With r2SCAN, we obtain for Sc₂PAs (space group P4/mmm) an a-axis length of 3.818 angstrom and a cell parameter along the c axis of 5.399 angstrom.